First-principles data

Zr₃Zn₄In₂ (C2/m) | r2SCAN meta-GGA | real part of the dielectric function at 633 nm: 3.2 | dielectric loss factor ε″ at 633 nm wavelength: 18
Y2MgRu (Pnma) | r2SCAN meta-GGA | real part of the dielectric function at 633 nm: -2.0 | dielectric loss factor ε″ at 633 nm wavelength: 21
Cu₄Zn₃Ga₂ (R-3m) | r2SCAN meta-GGA | real part of the dielectric function at 633 nm: -8.8 | dielectric loss factor ε″ at 633 nm wavelength: 14
Ta₄NbCr (P4/mmm) | r2SCAN meta-GGA | real part of the dielectric function at 633 nm: 0.59 | dielectric loss factor ε″ at 633 nm wavelength: 18
Ag₄Zn₈In (Pmm2) | r2SCAN meta-GGA | real part of the dielectric function at 633 nm: -15 | dielectric loss factor ε″ at 633 nm wavelength: 19
Cu₄GaGe (Imma) | r2SCAN meta-GGA | real part of the dielectric function at 633 nm: -12 | dielectric loss factor ε″ at 633 nm wavelength: 16
W₂IrB₂ (Immm) | r2SCAN meta-GGA | real part of the dielectric function at 633 nm: 0.58 | dielectric loss factor ε″ at 633 nm wavelength: 30
Ca2Ir2Ga (C2/c) | r2SCAN meta-GGA | real part of the dielectric function at 633 nm: 3.9 | dielectric loss factor ε″ at 633 nm wavelength: 15
Sc₂PtAl₈ (P4/mmm) | r2SCAN meta-GGA | real part of the dielectric function at 633 nm: 6.1 | dielectric loss factor ε″ at 633 nm wavelength: 26
Hf5Ga (Cmmm) | r2SCAN meta-GGA | real part of the dielectric function at 633 nm: -5.5 | dielectric loss factor ε″ at 633 nm wavelength: 21
Pt₅GeSb (P4/mmm) | r2SCAN meta-GGA | real part of the dielectric function at 633 nm: 2.8 | dielectric loss factor ε″ at 633 nm wavelength: 34
NbPtSi (Pnma) | r2SCAN meta-GGA | real part of the dielectric function at 633 nm: 7.9 | dielectric loss factor ε″ at 633 nm wavelength: 21
Zr₃Al₅ (I4/mmm) | r2SCAN meta-GGA | real part of the dielectric function at 633 nm: 2.2 | dielectric loss factor ε″ at 633 nm wavelength: 28
Mg₃Si₂ (P4/mbm) | r2SCAN meta-GGA | real part of the dielectric function at 633 nm: 11 | dielectric loss factor ε″ at 633 nm wavelength: 25
YPd₂Ag₃ (P6/mmm) | r2SCAN meta-GGA | real part of the dielectric function at 633 nm: -4.1 | dielectric loss factor ε″ at 633 nm wavelength: 8.9
ScZrFe2 (Fm-3m) | r2SCAN meta-GGA | real part of the dielectric function at 633 nm: -1.8 | dielectric loss factor ε″ at 633 nm wavelength: 25
TiNbAs (Pnma) | r2SCAN meta-GGA | real part of the dielectric function at 633 nm: 1.4 | dielectric loss factor ε″ at 633 nm wavelength: 26
Pd4Cu4Au (I4/mmm) | r2SCAN meta-GGA | real part of the dielectric function at 633 nm: -11 | dielectric loss factor ε″ at 633 nm wavelength: 17
Ti2GeSi3 (C2221) | r2SCAN meta-GGA | real part of the dielectric function at 633 nm: 7.1 | dielectric loss factor ε″ at 633 nm wavelength: 21
W₂Rh₃Ir₃ (P-6m2) | r2SCAN meta-GGA | real part of the dielectric function at 633 nm: 20 | dielectric loss factor ε″ at 633 nm wavelength: 36
ScZr₂Ni₄Ge₄ (Immm) | r2SCAN meta-GGA | real part of the dielectric function at 633 nm: 6.0 | dielectric loss factor ε″ at 633 nm wavelength: 20
Sc2MgMo (Pmmm) | r2SCAN meta-GGA | real part of the dielectric function at 633 nm: 1.7 | dielectric loss factor ε″ at 633 nm wavelength: 16
LiTa₂Ru₃ (P4/mmm) | r2SCAN meta-GGA | real part of the dielectric function at 633 nm: 15 | dielectric loss factor ε″ at 633 nm wavelength: 29
AgAu₅Si (P4/mmm) | r2SCAN meta-GGA | real part of the dielectric function at 633 nm: -18 | dielectric loss factor ε″ at 633 nm wavelength: 12